Computed values

Calculations on a surface O atom (bonded to Si, and to V of the adsorbate; 0.1 Å above the adsorbate-free surface's top heavy atom) beside the adsorbed product of the step O-VOCl2* + H2O → O-VCl2(OH)2* (earlier: VOCl3 binds at O-H and loses Cl as HCl) on α-cristobalite SiO2(101) with 4.9 single silanols per nm² (coverage 0.61 per nm²) with PBEsol ΔSCF on r2SCAN+rVV10 geometries (remark: its lab check passed, but had no case like this; the product may have lower forms) yield a core-level O 1s binding energy (from the vacuum level of the adsorbate-free surface, calibrated to one measured line) of 537.31 eV and a core-level O 1s binding-energy shift (relative to the substrate's own line) of -0.63 eV.